First-principles data

| Crystal | Case | Functional | Remark | Quadrupole coupling constant C_Q of ¹¹⁵In [MHz] | Electric field gradient asymmetry parameter |
|---|---|---|---|---|---|
| amorphous InGaZnO4 generated with a cooling rate of 3 K/ps | In atom (bonded to 5 O; to 6 O without the defect; 3.60 Å from the defect) at interstitial H (charge -1; as a hydroxyl; nearest metals Ga at 2.4 Å, Ga at 2.5 Å, Zn at 2.5 Å, Ga at 2.8 Å and In at 2.8 Å) | DFT-r2SCAN | such values missed their lab check, which had only other elements; a learned potential made the glass; the structure isn't a minimum in HSE06; metals trap two of the electrons, and in HSE06 such forms are almost never as stable as charge +1; includes a lasting rearrangement of the glass; the sign means little, as η is near 1 | -136 | 0.97 |